In2Se4Zn [P-42m, #111]
functional: PBEsol
me*: 0.11 m_0

HfO4Si [I4_1/amd, #141], +1% [001] uniaxial strain, lateral dimensions fixed
functional: GAM
remark: doubtful
me*: 3.55 m_0

C6H8N2O3 [C2/c, #15]
functional: LDA
me*: 3.44 m_0

AsB6P5 [Cm, #8]
functional: GFN1-xTB (tight binding)
remark: doubtful
me*: 0.49 m_0

CaIO6Tl [P312, #149]
functional: r²SCAN-L
me*: 0.42 m_0

Cd4Pb2Se3Te3 [Cm, #8], P = 3 GPa
functional: PBEsol+D3(BJ)
me*: 0.44 m_0

Cd5MgS2Te4 [P3m1, #156]
functional: TASK
me*: 0.19 m_0

He [Fm-3m, #225]
functional: MS-PBEl
me*: 1.15 m_0

Cs2PtTeO6 [P-3m1]
functional: r2SCAN
me*: 4.22 m_0

As2CdRb4 [R-3m, #166]
functional: r2SCAN
me*: 0.26 m_0

HgPb4S5 [R-3m, #166]
functional: PBEsol
remark: doubtful
me*: 0.17 m_0

CS2 [P42/mnm], at 4 GPa
functional: HISS
me*: 0.70 m_0

zircon-type LuO4V, -3% biaxial strain parallel to (001)
functional: PBEsol
me*: 1.07 m_0

BeHgSe4Sn [I-4, #82]
functional: r2SCAN
me*: 0.13 m_0

Mn2GeBr6 [P-31c]
functional: r²SCAN+rVV10
remark: doubtful
me*: 4.74 m_0

Ag3InO8P2 [C2/m, #12], +3% (001) biaxial strain, out-of-plane dimension fixed
functional: HSE06
me*: 0.43 m_0